DFT results

Task: estimate the WC result for a 2D sheet of ordered GeS₀.₅Se₀.₅ (remark: without LO-TO splitting).
Answer: maximum zone-center phonon frequency (no LO-TO splitting) 320 cm-1

Task: estimate the GGA-PBEsol result for tetragonal Fe₆PtNi (space group P4/mmm) (-0.75% uniaxial strain along [110]).
Answer: density of electronic states g(E) within roughly 0.2 eV on either side of the Fermi level 1.003 states/eV per atom, spin polarization near the Fermi level -53.73 %, maximum site-projected spin moment 2.674 Bohr magnetons, total energy per atom referenced to zero strain 0.158 meV atom⁻¹ and uniaxial tensile stress (negative in compression) -0.496 GPa

Q: What does GGA-PBE give for orthorhombic ordered LaAl₁.₅In₀.₅ (space group Pmm2) (-1% biaxial strain in the (001) plane)?
A: The calculated bandgap is 0.00 eV.

Measurements on unstrained BaTiO3 (Pm-3m) find a band gap of 3.41 eV (thermal gap from high-temperature equilibrium conductivity (above 600 C), conductivity minimum vs PO2).
Task: estimate the GW (G0W0@PBE) result for cubic barium titanate (+2.25% shear strain between [110] and [001]).
Answer: calculated smallest direct gap 3.044 eV

Task: estimate the MACE-MPA-0 (machine-learned potential) result for CuPt-ordered In₀.₅Ga₀.₅P (space group R3m).
Answer: average volume per atom 23.9 A^3/atom

As measured, MgAl2O4 (spinel, Fd-3m) has a formation enthalpy of -2299.3 kJ/mol (298 K).
Task: estimate the MACE-MPA-0 (machine-learned potential) result for MgAl2O4 (space group I4/mmm).
Answer: E_form -2.05 eV per atom

Task: estimate the PW91 result for tetragonal Ba₂SnPbO₆ (space group P4/mmm) (remark: doubtful).
Answer: density of electronic states g(E) within roughly 0.2 eV on either side of the Fermi level 0.058 states/eV per atom

Task: estimate the GGA-PBE result for monoclinic InNa₇O₄ (space group C2/m).
Answer: E_form -0.92 eV per atom